{"compound": "Y4Si3GeO14", "space_group": "Pm", "method": "HSE06", "remark": "doubtful: it includes the strain energy of another functional's geometry", "energy of mixing from Y2Si2O7 and Y2Ge2O7 in the P21/m structure [meV/atom]": 3.435}